[r2SCAN ΔSCF on r2SCAN+rVV10 geometries] Si(100)-(2×1), with one H on each dimer atom, C atom (in C6H10; bonded to 3 H and C; one of 2 alike) of reacted 3-hexyne (inserted into a surface Si-Si bond), coverage 0.85 per nm² (remark: not checked against measurements; other products may be lower): core-level C 1s binding-energy shift (relative to C bonded to 3 H and C in gaseous hexyne) = -1.04 eV, initial-state part of the C 1s shift (relative to C bonded to 3 H and C in gaseous hexyne) = 0.38 eV, final-state (screening) part of the C 1s shift (relative to C bonded to 3 H and C in gaseous hexyne) = -1.42 eV
[optB88-vdW//rev-vdW-DF2] dissociation of adsorbed SiI into adsorbed I and Si on the Si-terminated PtSi(011) surface (lattice parameters b < a < c) (remark: the same calculation in rev-vdW-DF2 missed its lab check): energy barrier for the surface reaction from the adsorbed initial state = 0.07 eV
[B2GP-PLYP-D3(BJ)//ωB97X-D3(BJ)] gaseous CrO2Cl⁻, triplet, anion of: chlorodioxochromium (remark: the singlet is spin-contaminated, so the true gap is probably about twice this): S–T gap E_singlet − E_triplet (without ZPVE) = 0.30 eV
[ωB97M-V//ωB97X-D3(BJ)] the gas-phase dissociation Hacac⁻ → CH3C(O)CHC(CH2)OH + H⁻, parent molecule: acetylacetone (enol) (remark: not checked against measurements; more diffuse functions might bind the anion more; the ion is at best metastable; a dipole-bound anion wouldn't show in this basis): reaction energy for dissociation at 0 K = 2.94 eV